Calculated properties

Formula & Space group & Case & measured & Functional & Calculated bandgap energy [eV] \\
\hline
Te (tellurium) & Pm-3m & initial space group C2/m & Te (P3121): band gap 0.34 eV (crystalline Te) & HSE06 hybrid DFT & 0.00 \\